Simulation summary

At the LC-ωPBE level, a C dangling bond (backed by three Si) near the interface of SiO2 on the polar faces of 4H-SiC (model 2) (0.8 Å into the 4H-SiC from interface 2, the C face, (000-1), of 4H-SiC against SiO2, total charge 0, reaction: C• + H2 → C-H + H) (remark: one path at one site in one model; the same calculation in HSE06 missed its lab check) shows a transition-state energy relative to the isolated neutral dangling bond and gas-phase H₂ of 1.03 eV, an E_FS relative to neutral DB + H₂(g) of 0.72 eV and a reaction energy at infinite separation of reactants and products of 0.02 eV.